compound & space group & method & compression modulus [GPa] \\
\hline
KScS2 & R-3m & DFT (r2SCAN) & 54 \\